First-principles data

ZrHfSi2O8 (space group No. 38), at a pressure of 1.5 GPa
functional: DFT-PBE
calculated band gap: 2.74 eV